{"formula": "titanium replacing molybdenum at a (112)[1-10] symmetrical tilt boundary in C11b MoSi2", "case": "areal solute density 2.44 atoms/nm²", "xc": "PBEsol + Landauer transport", "remark": "the same calculation in r2SCAN missed its lab check on pure metals' clean boundaries; may not be converged; sensitive to the cell, as the crystal has few channels", "excess specific resistance relative to the clean boundary [fΩ m²]": 12.3, "specific resistance (resistance × area) [fΩ m²]": 26.0, "average reflection probability R [%]": 79.0, "Landauer conductance per unit area [×10¹⁵ S/m²]": 0.03034}
{"formula": "diamond cubic Si", "case": "nearest-neighbor V(Si)–Ga(Si) pair, charge 0, spin 1/2, about Cs symmetry, nucleus: Si with 3 Si at 2.37 to 2.44 Å, 3.73 Å from the atom with the most spin, mean of 2 alike", "xc": "DD-PBE0 on HSE06 geometries", "∫(ρ↑ − ρ↓) dV over the atom's Voronoi cell [electrons]": 0.048}